RbYSe2O8 [P-3] by r2SCAN shifted to the HSE06 gap -> refractive index at 589 nm (across c) 1.62, refractive index at 589 nm (along c) 1.65
C22H42Cl4N4Pd [C2/m] by r2SCAN+rVV10 shifted to the HSE06 gap -> refractive index at 589 nm (along b) 1.66, refractive index at 589 nm (at 3° from c) 1.66, refractive index at 589 nm (nearly perpendicular to the bc plane) 1.74
Sb3O4F [P2/c] by r2SCAN shifted to the HSE06 gap -> refractive index at 589 nm (along b) 2.09, refractive index at 589 nm (at 28° from a) 2.16, refractive index at 589 nm (at 27° from c) 2.26
Sr3BaP2Br2 [Cm] by r2SCAN+rVV10 shifted to the HSE06 gap -> refractive index at 589 nm (perpendicular to the bc plane) 2.49, refractive index at 589 nm (along b) 2.62, refractive index at 589 nm (along c) 2.62
C4H11BBrF4N [P21/m] by r2SCAN+rVV10 shifted to the HSE06 gap -> refractive index at 589 nm (at 46° from a) 1.52, refractive index at 589 nm (along b) 1.52, refractive index at 589 nm (at 31° from c) 1.60
BiRb2Cs4As [P-6m2] by r2SCAN+rVV10 shifted to the HSE06 gap -> refractive index at 589 nm (across c) 1.70, refractive index at 589 nm (along c) 2.34
Pd3As2S8 [P-3m1] by r2SCAN+rVV10 shifted to the HSE06 gap -> refractive index at 589 nm (across c) 2.97, refractive index at 589 nm (along c) 3.19
Li2HPO4 [Pmn21] by r2SCAN shifted to the HSE06 gap -> refractive index at 589 nm (along a) 1.55, refractive index at 589 nm (along b) 1.55, refractive index at 589 nm (along c) 1.53